gaseous WPhF5, name: pentafluoro(phenyl)tungsten
functional: binary-encounter-Bethe (BEB) theory on G0W0 levels//ωB97X-D3(BJ)
remark: not checked against measurements
total electron-impact ionization cross section at 70 eV: 22.3 Å²
total electron-impact ionization cross section at 100 eV: 22.8 Å²
total electron-impact ionization cross section at 200 eV: 19.4 Å²
total electron-impact ionization cross section at 500 eV: 12.2 Å²
total electron-impact ionization cross section at 1000 eV: 7.57 Å²

gaseous FeI2(CO)4, name: tetracarbonyldiiodoiron
functional: binary-encounter-Bethe (BEB) theory on G0W0 levels//ωB97X-D3(BJ)
remark: not checked against measurements
total electron-impact ionization cross section at 70 eV: 25.1 Å²
total electron-impact ionization cross section at 100 eV: 24.8 Å²
total electron-impact ionization cross section at 200 eV: 20.3 Å²
total electron-impact ionization cross section at 500 eV: 12.4 Å²
total electron-impact ionization cross section at 1000 eV: 7.63 Å²

gaseous WF4(NH2), name: amidotetrafluorotungsten
functional: binary-encounter-Bethe (BEB) theory on G0W0 levels//ωB97X-D3(BJ)
remark: not checked against measurements
total electron-impact ionization cross section at 70 eV: 11.1 Å²
total electron-impact ionization cross section at 100 eV: 11.7 Å²
total electron-impact ionization cross section at 200 eV: 10.5 Å²
total electron-impact ionization cross section at 500 eV: 6.78 Å²
total electron-impact ionization cross section at 1000 eV: 4.28 Å²

gaseous Mg(SiMe3)Cl, name: chloro(trimethylsilyl)magnesium
functional: binary-encounter-Bethe (BEB) theory on Hartree-Fock orbitals with an ωB97M-V threshold
remark: not checked against measurements
total electron-impact ionization cross section at 70 eV: 18.2 Å²
total electron-impact ionization cross section at 100 eV: 17.2 Å²
total electron-impact ionization cross section at 200 eV: 13.1 Å²
total electron-impact ionization cross section at 500 eV: 7.39 Å²
total electron-impact ionization cross section at 1000 eV: 4.41 Å²

gaseous MoClBr3, name: tribromochloromolybdenum
functional: binary-encounter-Bethe (BEB) theory on G0W0 levels//ωB97X-D3(BJ)
remark: not checked against measurements
total electron-impact ionization cross section at 70 eV: 21.0 Å²
total electron-impact ionization cross section at 100 eV: 19.8 Å²
total electron-impact ionization cross section at 200 eV: 15.0 Å²
total electron-impact ionization cross section at 500 eV: 8.52 Å²
total electron-impact ionization cross section at 1000 eV: 5.09 Å²

gaseous HfO2, name: hafnium dioxide
functional: binary-encounter-Bethe (BEB) theory on G0W0 levels//ωB97X-D3(BJ)
remark: not checked against measurements
total electron-impact ionization cross section at 70 eV: 9.28 Å²
total electron-impact ionization cross section at 100 eV: 9.16 Å²
total electron-impact ionization cross section at 200 eV: 7.52 Å²
total electron-impact ionization cross section at 500 eV: 4.55 Å²
total electron-impact ionization cross section at 1000 eV: 2.79 Å²